First-principles data

Calculations on a free-standing [100] NW (diameter 1.27 nm) of wolfram in No. 229 (25 atoms per unit cell) with r²SCAN yield a mean change in bond length after relaxation, relative to the as-cut structure of -1.8 % and a maximum wire width measured from nucleus to nucleus of 12.1 angstrom.
Calculations on a free-standing [0001] NW (diameter 0.48 nm) of molybdenum monophosphide in No. 187 (Mo2P2 per period, 4 atoms in total) with r²SCAN (remark: partly reconstructed from the ideal cut) yield a mean change in bond length after relaxation, relative to the as-cut structure of 2.5 % and a maximum wire width measured from nucleus to nucleus of 3.3 angstrom.
With r²SCAN, we obtain for a free-standing [001] NW (diameter 1 nm) of titanium disilicide in No. 70 (bulk lattice parameters ordered a < b < c, periodic unit Ti16Si32 with 48 atoms) (remark: partly reconstructed from the ideal cut; magnetic here, unlike the bulk, perhaps spuriously) a mean change in bond length after relaxation, relative to the as-cut structure of 1.0 % and a maximum wire width measured from nucleus to nucleus of 9.4 angstrom.
Calculations on a free-standing [110] NW (diameter 0.55 nm) of gold in No. 225 (4 atoms per unit cell) with r²SCAN yield a mean change in bond length after relaxation, relative to the as-cut structure of -1.4 % and a maximum wire width measured from nucleus to nucleus of 3.4 angstrom.
Calculations on a free-standing 0.79 nm diameter [100] nanowire of Nb in Im-3m (9 atoms per repeat) with r²SCAN (remark: magnetic here, unlike the bulk, perhaps spuriously) yield a mean change in bond length after relaxation, relative to the as-cut structure of -3.3 % and a maximum wire width measured from nucleus to nucleus of 6.0 angstrom.
With r²SCAN, we obtain for a free-standing [111] NW (diameter 1.68 nm) of scandium trialuminide in No. 221 (Al69Sc23 per period, 92 atoms in total) a mean change in bond length after relaxation, relative to the as-cut structure of -0.4 % and a maximum wire width measured from nucleus to nucleus of 16.1 angstrom.
Calculations on a free-standing [111] NW (diameter 0.49 nm) of tantalum metal in No. 229 (3 atoms per unit cell) with r²SCAN (remark: magnetic here, unlike the bulk, perhaps spuriously) yield a mean change in bond length after relaxation, relative to the as-cut structure of -6.7 % and a maximum wire width measured from nucleus to nucleus of 2.4 angstrom.
Calculations on a free-standing [111] NW (diameter 1.22 nm) of iridium in No. 225 (55 atoms per unit cell) with r²SCAN yield a mean change in bond length after relaxation, relative to the as-cut structure of -1.5 % and a maximum wire width measured from nucleus to nucleus of 11.0 angstrom.